Simulation summary

compound & space group & system & theory & result \\
\hline
rhombohedral Cs$_3$In$_{13}$As$_{10}$ & R3m & - & HSE06 & theoretical E$_g$ 0.60 eV \\
cubic InSb$_3$O$_6$ & Ia-3 & - & HSE06 & theoretical minimum direct energy gap 2.94 eV \\
L12 PdCu$_3$ & - & - & PBEsol & magnetic moment per atom 0.00 μB/atom \\
Ruddlesden-Popper Sr$_3$Hf$_2$O$_7$ & Cmc2$_1$ & - & HSE06 & average volume per atom 14.6 Å³/atom \\
orthorhombic Ta$_5$W$_4$B$_2$ & Cmmm & - & r2SCAN & bulk elastic modulus 275 GPa \\
ZrRuTe & F-43m & - & DD-RSH-CAM with spin-orbit coupling & theoretical E$_g$ 1.62 eV \\
tetragonal Cu$_2$AuPSe$_4$ & I-42m & (001) slab & r2SCAN & E$_{surf}$ 0.26 J m⁻² \\
Ca6HfO8 & Fm-3m & - & r2SCAN & average volume per atom 14.4 Å³/atom \\